Calculated properties

formula & method & remark & surface reaction energy ΔE, each adsorbate in its own cell [eV] \\
\hline
*RuHOF$_{3}$ + *H → *RuOF$_{3}$ + *H$_{2}$ on Ru(0001) & optB88-vdW//rev-vdW-DF2 & this method puts whole depositions too far uphill & 0.23 \\
transfer of one H atom from adsorbed Cp to the Mo(321) surface to leave adsorbed cyclo[CCHCHCHCH] & RPBE//rev-vdW-DF2 & not checked against measurements & -0.28 \\